Mg2InN (space group R-3m), (11-20) surface, 4.8 Å film; HSE06; computed band gap: 0.0 eV
Mo4W3Nb2 (space group No. 164), (11-20) surface plane, 8.9 Å thick film; PBEsol; computed band gap: 0.0 eV
AlSr (space group No. 166), (11-20) surface plane, 4.5 Å thick film; r2SCAN; computed band gap: 0.0 eV
CoPtCuAl5 (space group P4mm), (110) surface, 6.0 Å film; r2SCAN+rVV10; computed band gap: 0.0 eV
CuAgSrBaO4 (space group No. 47); PBEsol; computed band gap: 0.0 eV
Ga3Zn4CuNd2 (space group No. 115); HSE06; computed band gap: 0.0 eV
LiGeBiTe3 (space group No. 156), (11-20) surface plane, 4.3 Å thick film; HSE06; computed band gap: 1.7 eV
AlAg6 (space group No. 148), (0001) surface plane, 4.7 Å thick film; HSE06; computed band gap: 0.0 eV